First-principles data

Q: What does PBEsol give for calcium manganese phosphide (Ca5MnP4) (Cm, #8) (remark: not the ground state)?
A: The G_VRH is 30.02 GPa, the E_VRH is 75.05 GPa, the largest local magnetic moment (spin contribution) is 3.832 Bohr magnetons, the Poisson's ratio (Voigt–Reuss–Hill average) is 0.250, the vL (polycrystal) is 5.782 km s⁻¹ and the isotropic aggregate VS is 3.339 km s⁻¹.

Task: estimate the r2SCAN result for Li3PSe4 (Pmn21).
Answer: G_VRH 11.33 GPa, E_VRH 29.92 GPa, Poisson's ratio (Voigt–Reuss–Hill average) 0.321, vL (polycrystal) 3.610 km s⁻¹, isotropic aggregate VS 1.855 km s⁻¹ and Debye temperature ΘD from the average sound velocity 216.9 K

Task: estimate the EAM (force field) result for intermetallic Ag5Cu2 (C2/m, #12).
Answer: G_VRH 31.78 GPa, E_VRH 87.34 GPa, Poisson's ratio (Voigt–Reuss–Hill average) 0.374, vL (polycrystal) 3.954 km s⁻¹, isotropic aggregate VS 1.772 km s⁻¹ and Debye temperature ΘD from the average sound velocity 238.1 K

Task: estimate the PET-OMat-S+D3(BJ) (machine-learned potential) result for ordered HfS0.2Se1.8 (Cm, #8).
Answer: G_VRH 28.57 GPa, E_VRH 69.15 GPa and Poisson's ratio (Voigt–Reuss–Hill average) 0.210